Simulation summary

Compound  Space group  System  Functional  Result
Ba3 Hf1 O9 Ti2  Cmmm  +2% uniaxial strain parallel to [100]  DFT-PBE  longest distance from Hf to its first shell of neighbours 2.122 Å; mean transverse strain -0.429 %
Ge1 Hf1 Si3 Ti3  Pm  (010)-plane biaxial strain: -1.6%  DFT-PBEsol  longest distance from Hf to its first shell of neighbours 2.860 Å; strain normal to the (010) plane 1.234 %
Hf2 O6 Rb1 Sc1  Amm2  at 2.5 gigapascals  DFT (r2SCAN)  longest distance from Hf to its first shell of neighbours 2.153 Å; change in volume -1.619 %
Hf1 N3 Nb1 Ta1  Imm2  -  DFT-PBEsol  longest distance from Hf to its first shell of neighbours 2.199 Å
Ge1 Hf1 N4 Sn2  Cm  +2.25% uniaxial strain parallel to [100]  DFT-PBE  longest distance from Hf to its first shell of neighbours 2.094 Å; mean transverse strain -0.473 %
Hf1 N4 Ti3  C2/m  (100)-plane biaxial strain: -2.4%  DFT-PBEsol  longest distance from Hf to its first shell of neighbours 2.217 Å; strain normal to the (100) plane 1.833 %
Ba1 Ca1 Hf1 O6 Zr1  Pmmm  at 3 gigapascals  DFT-PBEsol  longest distance from Hf to its first shell of neighbours 2.050 Å; change in volume -1.683 %
Hf1 Nb3 Si4  Pm  -1.2% uniaxial strain parallel to [100]  DFT-PBE  longest distance from Hf to its first shell of neighbours 2.833 Å; mean transverse strain 0.353 %
Hf2 Se8 Si1 Zr1  Amm2  at 1 gigapascals  PBE+D3(BJ)  longest distance from Hf to its first shell of neighbours 2.764 Å; change in volume -3.115 %
Hf1 O4 Ti1  P21/m  +1.2% uniaxial strain parallel to [010]  DFT-PBEsol  longest distance from Hf to its first shell of neighbours 2.275 Å; mean transverse strain -0.271 %
Hf3 N8 Si3  Imm2  at 16 gigapascals  DFT (r2SCAN)  longest distance from Hf to its first shell of neighbours 2.191 Å; change in volume -6.243 %
Hf3 N4 Ti1  Cmmm  -  DFT (r2SCAN)  longest distance from Hf to its first shell of neighbours 2.238 Å
Hf1 Si4 Ta3  Pmma  -  DFT (LDA)  longest distance from Hf to its first shell of neighbours 3.027 Å
HfGe2Si3N8  Cm  +0.8% uniaxial strain along [001]  DFT-PBEsol  longest distance from Hf to its first shell of neighbours 2.128 Å; mean transverse strain -0.153 %
Hf1 Se4 Zr1  C2/m  (100)-plane biaxial strain: +0.5%  PBE+D3(BJ)  longest distance from Hf to its first shell of neighbours 2.675 Å; strain normal to the (100) plane -0.195 %
Hf1 Mo1 O5  Pm  (001)-plane biaxial strain: -3%  DFT-PBE  longest distance from Hf to its first shell of neighbours 2.459 Å; strain normal to the (001) plane 2.096 %
Hf1 Si4 Ti3  Pmmm  (001)-plane biaxial strain: +0.5%  DFT-PBE  longest distance from Hf to its first shell of neighbours 2.917 Å; strain normal to the (001) plane -0.435 %
Hf2 O16 Si4 Sn1 Zr1  Immm  (001)-plane biaxial strain: -3.6%  DFT-PBE  longest distance from Hf to its first shell of neighbours 2.047 Å; strain normal to the (001) plane 2.826 %
Hf2 Se10 Zr3  C2/m  +1.5% uniaxial strain parallel to [010]  DFT-PBE  longest distance from Hf to its first shell of neighbours 2.941 Å; mean transverse strain -0.531 %
Hf1 O4 W1  Pmn21  (001)-plane biaxial strain: +2.4%  DFT-PBE  longest distance from Hf to its first shell of neighbours 2.140 Å; strain normal to the (001) plane -3.212 %
Hf3Zr  Pmm2  +2.4% biaxial strain in the (010) plane  DFT-PBEsol  longest distance from Hf to its first shell of neighbours 3.256 Å; strain normal to the (010) plane -1.718 %
Hf1 Se4 V1  Cmmm  +1% uniaxial strain parallel to [100]  DFT-PBEsol  longest distance from Hf to its first shell of neighbours 2.700 Å; mean transverse strain -0.352 %
Hf2 S1 Se1 Te2  Cm  (100)-plane biaxial strain: -2%  PBE+D3(BJ)  longest distance from Hf to its first shell of neighbours 2.873 Å; strain normal to the (100) plane 0.891 %
HfNb4N5  Immm  at 5 GPa  DFT-PBEsol  longest distance from Hf to its first shell of neighbours 2.171 Å; change in volume -1.513 %